First-principles data

r2SCAN predicts that the 2p core orbital of titanium in Ba4ZrTi3O12 in I4mm, No. 107 (reference: titanium, in space group 194) has a binding energy from the valence band top of 455.49 eV, a binding energy shift of 1.69 eV, an initial state part of the shift of -0.05 eV and a screening part of the shift of 1.74 eV. HSE06 with spin–orbit coupling predicts that free carriers (electrons) in Tl3VO4 in Imm2, No. 44 has a Seebeck coefficient at 600 K (doping 1e+18 per cm³) of -717 μV/K, a Seebeck coefficient at 600 K (doping 1e+19 per cm³) of -519 μV/K, a Seebeck coefficient at 600 K (doping 1e+20 per cm³) of -324 μV/K and a Seebeck coefficient at 600 K (doping 1e+21 per cm³) of -144 μV/K. r2SCAN predicts that SrPd(PO4)2 in C2/c, No. 15 (at 300 K) has a cubic forces at classical thermal displacements percent of harmonic of 14, a four phonon percent of heat carrying phonons scattering of 12 and a tunnelling percent of conductivity of 12. r2SCAN predicts that Ca4P6O19 in P-1, No. 2 (remark: without LO-TO splitting) has a top optical phonon of 1302 cm-1.